Computed values

Cu3Ti4O12 in Im-3 | PBEsol | formation energy from the elements -2.15 eV atom⁻¹
In2GaAlO6 in Cm | HSE06@PBE | theoretical minimum direct energy gap 3.467 eV